Computed values

Ag8 Cr1(001) (I4/mmm), 4.1 Å film; PBEsol+DMFT; highest long-lived on-site d-electron moment in the paramagnetic (PM) phase 4.777 μ_B; largest unscreened (instantaneous) d-shell local moment 4.802 μ_B
FeNiZn2 (P4/mmm); PBEsol+DMFT; highest long-lived on-site d-electron moment in the paramagnetic (PM) phase 2.023 μ_B; largest unscreened (instantaneous) d-shell local moment 2.401 μ_B
L12 VIr3, Fe replacing Ir, 16.7% Fe; PBEsol+DMFT; highest long-lived on-site d-electron moment in the paramagnetic (PM) phase 1.017 μ_B; largest unscreened (instantaneous) d-shell local moment 2.076 μ_B
MnAl (Pm-3m), Zn substituting for Al, 1 in 16; PBEsol+DMFT; highest long-lived on-site d-electron moment in the paramagnetic (PM) phase 2.608 μ_B; largest unscreened (instantaneous) d-shell local moment 2.992 μ_B
Ba2 Fe1 Nb1 O6 (Fm-3m), neutral missing Nb atom, 40-atom cell; PBEsol+DMFT (remark: not the ground state); highest long-lived on-site d-electron moment in the paramagnetic (PM) phase 4.048 μ_B; largest unscreened (instantaneous) d-shell local moment 4.170 μ_B
Cu3 Li1 Mn1 Se4 (P-43m), neutral Mn on the Li site, 36-atom cell; PBEsol+DMFT; highest long-lived on-site d-electron moment in the paramagnetic (PM) phase 4.025 μ_B; largest unscreened (instantaneous) d-shell local moment 4.120 μ_B
Cr1 Mo1 N4 Nb2 (Pm), neutral missing N atom (next to 3 Mo and 3 Nb), 32-atom cell; PBEsol+DMFT; highest long-lived on-site d-electron moment in the paramagnetic (PM) phase 2.435 μ_B; largest unscreened (instantaneous) d-shell local moment 2.805 μ_B
As1 Ni23 Si8 (P4/mmm); PBEsol+DMFT; highest long-lived on-site d-electron moment in the paramagnetic (PM) phase 0.078 μ_B; largest unscreened (instantaneous) d-shell local moment 1.009 μ_B
Co3 Ru7 (P-6m2), Mn replacing Co (site 1 of 2), 16.7% Mn; PBEsol+DMFT; highest long-lived on-site d-electron moment in the paramagnetic (PM) phase 0.583 μ_B; largest unscreened (instantaneous) d-shell local moment 2.235 μ_B
C1 N6 Nb6 W1 (P3m1), Ta replacing Nb (site 2 of 6), 16.7% Ta; PBEsol+DMFT; highest long-lived on-site d-electron moment in the paramagnetic (PM) phase 0.055 μ_B; largest unscreened (instantaneous) d-shell local moment 1.618 μ_B
Nb1 Sc1 Si1(001) (P4/nmm), 14.6 Å film; PBEsol+DMFT; highest long-lived on-site d-electron moment in the paramagnetic (PM) phase 0.059 μ_B; largest unscreened (instantaneous) d-shell local moment 1.717 μ_B; ratio of the quasiparticle effective mass to the band mass 1.030
Cs2Mn3Se4 (Ibam); PBEsol+DMFT (remark: not the ground state); highest long-lived on-site d-electron moment in the paramagnetic (PM) phase 4.802 μ_B; largest unscreened (instantaneous) d-shell local moment 4.823 μ_B
La1 Ni1 O2 (P4/mmm), Sc replacing Ni, 1 in 8; PBEsol+DMFT; highest long-lived on-site d-electron moment in the paramagnetic (PM) phase 0.902 μ_B; largest unscreened (instantaneous) d-shell local moment 1.109 μ_B
Pd3C (R-3c); PBEsol+DMFT; highest long-lived on-site d-electron moment in the paramagnetic (PM) phase 0.015 μ_B; largest unscreened (instantaneous) d-shell local moment 0.827 μ_B; ratio of the quasiparticle effective mass to the band mass 1.049
Ag1 Ni2 Sb4 (C2/m); PBEsol+DMFT; highest long-lived on-site d-electron moment in the paramagnetic (PM) phase 0.000 μ_B; largest unscreened (instantaneous) d-shell local moment 0.954 μ_B; ratio of the quasiparticle effective mass to the band mass 1.081
Mg4NiO5 (C2/m), (100) surface, 8.6 Å film; PBEsol+DMFT; highest long-lived on-site d-electron moment in the paramagnetic (PM) phase 1.856 μ_B; largest unscreened (instantaneous) d-shell local moment 1.893 μ_B
Co8 Ta3 Ti1 (P-4m2); PBEsol+DMFT; highest long-lived on-site d-electron moment in the paramagnetic (PM) phase 0.292 μ_B; largest unscreened (instantaneous) d-shell local moment 1.621 μ_B
B1 CrN; PBEsol+DMFT (remark: not the ground state); highest long-lived on-site d-electron moment in the paramagnetic (PM) phase 2.636 μ_B; largest unscreened (instantaneous) d-shell local moment 2.893 μ_B
Fe1 Nb2(100) (I4/mmm), 4.7 Å film; PBEsol+DMFT; highest long-lived on-site d-electron moment in the paramagnetic (PM) phase 2.068 μ_B; largest unscreened (instantaneous) d-shell local moment 2.496 μ_B
Al3 Mn1 Sc3 Si2 (P31m), Sn replacing Si, 1 in 6; PBEsol+DMFT (remark: not the ground state); highest long-lived on-site d-electron moment in the paramagnetic (PM) phase 2.001 μ_B; largest unscreened (instantaneous) d-shell local moment 2.607 μ_B
Fe1 Pd6 Zn5 (C2/m); PBEsol+DMFT; highest long-lived on-site d-electron moment in the paramagnetic (PM) phase 2.744 μ_B; largest unscreened (instantaneous) d-shell local moment 2.847 μ_B
MnNi5Ga2 (Fmmm); PBEsol+DMFT; highest long-lived on-site d-electron moment in the paramagnetic (PM) phase 3.534 μ_B; largest unscreened (instantaneous) d-shell local moment 3.694 μ_B
Co1 Mo2 Ni1 (P4/mmm); PBEsol+DMFT; highest long-lived on-site d-electron moment in the paramagnetic (PM) phase 0.397 μ_B; largest unscreened (instantaneous) d-shell local moment 1.758 μ_B
c-In2O3, Ru replacing In (site 1 of 2), 1 in 16; PBEsol+DMFT; highest long-lived on-site d-electron moment in the paramagnetic (PM) phase 0.959 μ_B; largest unscreened (instantaneous) d-shell local moment 1.368 μ_B